crystal; system; method; remark; stable charge with the Fermi level at the VBM of amorphous In3GaZn2O8 [e]; stable charge with the Fermi level at the CBM of amorphous In3GaZn2O8 [e]
missing O atom with H added, near the boundary of amorphous Al2O3 on amorphous In3GaZn2O8; depth in a-Al2O3 = 5.2 Å, relative to interface 1; TASK; "one site in one model; shallow levels aren't counted; the passivant doesn't stay bonded at the defect; includes a wider rearrangement of the stack"; 3; 1
N replacing O, plus added H, near the interface of an amorphous HfO2 layer on amorphous In3GaZn2O8; depth in a-In3GaZn2O8 = 6.4 Å, relative to interface 1; TASK; "one site in one model; shallow levels aren't counted; the passivant doesn't stay bonded at the defect; includes a wider rearrangement of the stack"; 4; 0.00